Simulation summary

The (110) surface of Pb5SeTe4 (space group I4/mmm) (6.4 Å film) was studied in PBEsol, where its electron affinity (EA) equals 3.50 eV.
Within vdW-DF-cx, Al₄As₂PSb(112̄0) surface (space group P3m1, trigonal) (4.1 Å film) is found to have an electron affinity (EA) of 3.55 eV.
The (11-20) surface of GaInAsSb (space group R3m) (4.4 Å film) was studied in PBE, where its electron affinity (EA) equals 3.76 eV.
A two-dimensional crystal of I₂Mg was studied in PBEsol, where its electron affinity (EA) equals 2.77 eV.
ordered Sn₀.₂₅Ge₀.₇₅Te(010) surface (space group Cm, monoclinic) (8.4 Å film) was studied in PBEsol, where its electron affinity (EA) equals 4.09 eV.
Within HSE06@PBE, Ge₂N₂O(010) surface (space group Cmc2₁, orthorhombic) (8.7 Å film) is found to have an electron affinity (EA) of 4.49 eV.
Within LDA, a two-dimensional crystal of Ge₄SSeTe₂ is found to have an electron affinity (EA) of 3.56 eV.
A film, in (112̄0) orientation, of Al₂CTe (about 7 Å thick (on the ordered crystal's own axes)) was studied in WC, where its electron affinity (EA) equals 3.94 eV.
Within LDA, ordered HgS₀.₅Te₀.₅(112̄0) surface (space group R3m, rhombohedral) (8.8 Å film) is found to have an electron affinity (EA) of 4.73 eV.
A two-dimensional crystal of PtTe₂ was studied in HSE06@PBE, where its electron affinity (EA) equals 3.85 eV.
In the lab, O2Sn (P42/mnm) shows an electron affinity of 4.8 eV. O₂Sn(010) surface (space group Pbca, orthorhombic) (4.8 Å film) was studied in PBE+D3, where its electron affinity (EA) equals 5.98 eV.
When AlN (phase not stated) is measured, the electron affinity is 1.9 eV (clean surface, approximate). Within PBEsol, layered hexagonal AlN(101̄0) surface (8.6 Å film) is found to have an electron affinity (EA) of 2.95 eV.
Within PBE, ordered Si₀.₅Ge₀.₂₅Sn₀.₂₅(112̄0) surface (space group P3m1, trigonal) (6.2 Å film, hydrogen-capped) is found to have an electron affinity (EA) of 3.12 eV.
HgMgTe₃Zn(100) surface (space group Imm2, orthorhombic) (4.5 Å film) was studied in PBE, where its electron affinity (EA) equals 3.30 eV.
ordered Mg₀.₇₅Zn₀.₂₅O(010) surface (space group C2/m, monoclinic) (7.6 Å film) was studied in HSE06+D3(BJ), where its electron affinity (EA) equals 2.91 eV.
Within PBE, the (110) surface of vacancy-ordered double perovskite Cs2PbCl6 (space group Fm-3m) (15.3 Å film) is found to have an electron affinity (EA) of 5.82 eV.
A sheet of In5GaSe6 was studied in HSE06, where its electron affinity (EA) equals 3.97 eV.
Within HSE06, a two-dimensional crystal of GeSb₂Se₂Te₂ (space group Cm, monoclinic) (1 layer) (remark: doubtful) is found to have an electron affinity (EA) of 5.61 eV.
Within PBE, the (10-10) surface of hexagonal InGaO3 (space group P63/mmc) (11.5 Å film) is found to have an electron affinity (EA) of 4.83 eV.
Within PBE+D4, the (010) surface of BaGa2As2 (space group P21/c) (19.7 Å film) is found to have an electron affinity (EA) of 2.66 eV.
Within LDA, BGaP₂(112̄0) surface (space group R3m, rhombohedral) (7.1 Å film) is found to have an electron affinity (EA) of 4.84 eV.
Within PBEsol, the (11-20) surface of MgCdZn3S5 (space group R3m) (3.9 Å film) is found to have an electron affinity (EA) of 3.55 eV.
Experimentally, O2Zr (phase not stated) has an electron affinity of 2.5 eV. monoclinic O₂Zr(001) surface (10.6 Å film) was studied in PBE, where its electron affinity (EA) equals 3.18 eV.
GaLiSe₂(112̄0) surface (space group R3m, rhombohedral) (10.1 Å film) was studied in PBE, where its electron affinity (EA) equals 4.58 eV.